Computed values

Task: estimate the r2SCAN result for PtSeS [C2/m].
Answer: electron-phonon coupling λ with 0.1 electrons per atom in r2SCAN 0.55, logarithmic mean energy of the phonons that couple with 0.1 electrons per atom in r2SCAN 16.9 meV, superconducting temperature by anisotropic theory with 0.1 electrons per atom in r2SCAN 3.2 K and superconducting temperature with 0.1 electrons per atom in r2SCAN 3.1 K